Simulation summary

Compound & Space group & Case & Method & Remark & Result \\
\hline
Mo/N-terminated β-Mo2N(001) with adsorbed (CH3)2NNH2 & - & - & optB88-vdW//rev-vdW-DF2 & the same calculation in rev-vdW-DF2 missed its lab check & adsorption energy (negative values indicate binding) -1.90 eV; formation energy E$_{f}$ with respect to gaseous CH$_{4}$, NH$_{3}$ and H$_{2}$ 1.48 eV \\
fluorosilicate glass (SiOF) with 7% F (modelled as Si36F8O68) & - & one Cl2 molecule & PBE0-D3(BJ) on r²SCAN+rVV10 geometries & not checked against measurements; the glass is a bond-switching model & overall permeation barrier along the optimal minimum-energy path (MEP) through the glass, referenced to the isolated gas species (5-cell median) 1.03 eV; median migration energy E$_{m}$ of 5 model cells (deepest site to the peak of the lowest-barrier path across the glass) 1.43 eV \\
antipolar orthorhombic (Pbca) HfO2 with Lu on 6.25% of the cation sites and Ta on 6.25% of the cation sites & - & stress-free, one quasi-random Hf28Lu2Ta2O64 cell & HSE06 on r²SCAN+rVV10 geometries & not checked against measurements & calculated VBM–CBM gap (counting any defect levels) 5.41 eV \\
(001) SrTiO$_{3}$/BaTiO$_{3}$ perovskite SL & - & 1 and 1 cation planes in turn, stress-free, space group Cm, pseudocubic axes a ≤ b & LDA & the same calculation in r2SCAN+rVV10 missed its lab check; the cell is polar, so this may be a frozen ferroelectric's response; omits the quantum motion that keeps real SrTiO3 non-polar & polar soft-mode frequency ω$_{SM}$ along a 88 cm-1; soft phonon frequency for polarization along b 88 cm-1; frequency of the c-polarised soft phonon 89 cm-1; soft-mode fraction of the ionic dielectric constant along a 0.41; fraction of the b-axis ionic permittivity due to the soft mode 0.41; relative weight of the soft mode in the phonon part of the permittivity (E ∥ c) 0.74 \\
pristine p(2×2)-reconstructed Si(100) with buckled dimers & - & Cl atom (bonded to Si of the surface) of reacted BCl3 (split into BCl2 (on Si) and Cl (on Si)), surface concentration Γ = 0.85 nm⁻² & r²SCAN ΔSCF on r²SCAN+rVV10 geometries & not checked against measurements; other products may be lower & Cl 2p3/2 binding energy minus that of Cl bonded to B in gaseous BCl$_{3}$ -2.86 eV; initial-state part of BE(Cl 2p3/2) − BE(2p3/2 of B-bonded Cl in BCl$_{3}$ gas) -0.56 eV; final-state relaxation contribution to the Cl 2p3/2 chemical shift from chlorine bonded to boron in the free BCl$_{3}$ molecule -2.30 eV \\
amorphous HfO$_{2}$ surface with an OH density of 6.7 nm⁻² & - & reaction O-[C3H9Si]* + Hf(NEtMe)4 → O-Hf(NEtMe)3* + [C3H9Si]NEtMe (Hf(NEtMe)4 = tetrakis(ethylmethylamido)hafnium) at a full inhibitor layer of (dimethylamino)trimethylsilane (bound by SiMe3(NMe2) + H* → SiC3H9* + C2H7N; 2.5 per nm²), less one molecule per cell,, 1.19 nm² supercell & HSE06-D3(BJ)//r²SCAN+rVV10 & not checked against measurements; crowded by its periodic images; one patch of a glass that a learned potential made; other bonds change too & E$_{TS}$ − E$_{IS}$, with the adsorbed state as initial state (IS) 1.51 eV \\
SiBr$_{4}$* → SiBr$_{3}$* + Br* on the Si-terminated C54-TiSi$_{2}$(111) surface & - & - & r²SCAN+rVV10//rev-vdW-DF2 & the same calculation in rev-vdW-DF2 missed its lab check & barrier height from the adsorbed reactant to the transition state 0.50 eV; transition-state energy relative to the gas-phase reactant 0.01 eV \\
tetragonal Sn$_{2}$Ni$_{2}$La & P4/nmm & r2SCAN-relaxed structure & r2SCAN & - & a-axis ρ₀λ figure of merit in the constant-mean-free-path approximation 11.7 ×10⁻¹⁶ Ω m²; ρ₀λ product along c (constant mean free path approximation) 17.9 ×10⁻¹⁶ Ω m²; ρ·λ (constant-MFP model, with ρ taken as 3/Tr σ) 13.2 ×10⁻¹⁶ Ω m² \\